DFT results

At the GGA-PBEsol level, trigonal In2GaAlP4 (P3m1, no. 156) (2 GPa) (remark: without LO-TO splitting) shows an ω_max(Γ) of 444 cm⁻¹.
At the r2SCAN meta-GGA level, tetragonal Mg2CdZn2S5 (I-4m2, no. 119) ((001) plane strained biaxially by +1.5%) (remark: without LO-TO splitting) shows an ω_max(Γ) of 404 cm⁻¹.
According to HSE06+D3(BJ), trigonal ZrSn2S3Se3 (P3m1, no. 156) (remark: without LO-TO splitting) has an ω_max(Γ) of 348 cm⁻¹.
According to r2SCAN meta-GGA, RbLiZnS2 (C2/c) (+4.5% biaxial strain in the (100) plane) (remark: without LO-TO splitting) has an ω_max(Γ) of 358 cm⁻¹.